Task: estimate the DFT-r2SCAN result for Au4Cu4Pd5 (I4/m).
Answer: ω_p 5.04 eV, square root of the mean-square Fermi velocity 6.34 ×10⁵ m/s, ρ_0 × λ 13.5 ×10⁻¹⁶ Ω m², lowest plasma frequency ω_p 4.80 eV, highest plasma frequency ω_p in any direction 5.49 eV and best-axis ρλ 11.8 ×10⁻¹⁶ Ω m²

Task: estimate the DFT-r2SCAN result for AuPt2Mg3Y3 (P-62m).
Answer: ω_p 3.60 eV, square root of the mean-square Fermi velocity 3.60 ×10⁵ m/s, ρ_0 × λ 16.0 ×10⁻¹⁶ Ω m², lowest plasma frequency ω_p 2.74 eV, highest plasma frequency ω_p in any direction 4.87 eV and best-axis ρλ 8.72 ×10⁻¹⁶ Ω m²

Task: estimate the DFT-r2SCAN result for AuPt5Y6 (Cmmm).
Answer: ω_p 6.16 eV, square root of the mean-square Fermi velocity 7.60 ×10⁵ m/s, ρ_0 × λ 10.1 ×10⁻¹⁶ Ω m², lowest plasma frequency ω_p 6.03 eV, highest plasma frequency ω_p in any direction 6.25 eV and best-axis ρλ 9.85 ×10⁻¹⁶ Ω m²

Task: estimate the DFT-r2SCAN result for InAu2Ag6 (C2/c).
Answer: ω_p 6.24 eV, square root of the mean-square Fermi velocity 10.4 ×10⁵ m/s, ρ_0 × λ 13.8 ×10⁻¹⁶ Ω m², lowest plasma frequency ω_p 5.89 eV, highest plasma frequency ω_p in any direction 6.42 eV and best-axis ρλ 12.8 ×10⁻¹⁶ Ω m²